Calculated properties

Cd2SeTe [P3m1, trigonal], (0001) biaxial strain, ε = +1.5% | PET-OMat-S (machine-learned potential) | mean atomic volume: 33.7 Å3/atom
HfZrO4 [Cmmm], +1% uniaxial strain along [001] | LAK | mean atomic volume: 12.9 Å3/atom
PtCoSi [F-43m, cubic] | PBEsol | enthalpy of formation: -0.13 eV/atom
Ru5Pt3Ag2 [Cmmm, orthorhombic], uniaxial strain ε = -1.5% along [100] | PBE | longest Pt–neighbour distance in the first coordination sphere: 2.835 Å | average strain perpendicular to the loading direction: 0.551 %